DFT results

zinc-blende ZnS [F-43m], P on S's site, charge 0, D2d but nearly Td symmetry
functional: RPBE at r2SCAN's lattice
remark: the cell may be too small; may depend on the cell's size and k-points
mean P–Zn distance (defect P to 4 Zn neighbours): 2.309 angstrom

sphalerite ZnTe, vacancy–P defect pair (v<sub>Te</sub>–P<sub>Te</sub>), Cs geometry, charge q = +1
functional: HSE06 at r2SCAN's lattice
average P–Zn bond length (4 bonds of the defect P, 64-site supercell, single k-point): 2.319 angstrom